Q: What does r²SCAN+rVV10 give for an unsupported (100) nanosheet comprising 6 cationic layers of orthorhombic Pca21-HfO2 (polar axis [001], bare (1×2) slab, 2 La on Hf sites and 1 oxygen vacancy per 51 Å², dopants in the 2nd cation layer) (remark: this method missed its lab check; includes a move of the O vacancy to the surface; the doped film is only metastable with the dopants in the middle)?
A: The energy of segregation from the slab's innermost layers (negative when energetically favourable) is -0.387 eV per La.

Task: estimate the PBEsol on r²SCAN+rVV10 geometries result for a freestanding (101)-oriented tetragonal Hf0.5Zr0.5O2 (P42/nmc) thin film with a thickness of 6 cation layers (indexed on a 3.6 × 3.6 × 5.2 Å cell, Hf and Zr in alternate planes, bare, doped with 1 La for Hf and 1 interstitial H per 45 Å² cell, dopants in the second cation layer) (remark: the same calculation in r2SCAN+rVV10 missed its lab check; the doped film is only metastable; the doped film is only metastable with the dopants in the middle).
Answer: energy of segregation from the slab's innermost layers (negative when energetically favourable) -0.437 eV per La

Q: What does PBEsol on r²SCAN+rVV10 geometries give for a freestanding (101)-oriented tetragonal ZrO2 (P42/nmc) thin film with a thickness of 6 cation layers (indexed on a 3.6 × 3.6 × 5.2 Å cell, bare, doped with 1 La for Zr and 1 interstitial H per 45 Å² cell, dopants in the outermost cation layer) (remark: the same calculation in r2SCAN+rVV10 missed its lab check)?
A: The energy of segregation from the slab's innermost layers (negative when energetically favourable) is -2.385 eV per La.